Computed values

When Cd4Se3Te (space group Cm) (+1.2% biaxial strain in the (100) plane) is calculated with mBJ, the hole effective mass mh* harmonically averaged over directions is 0.446 m_0.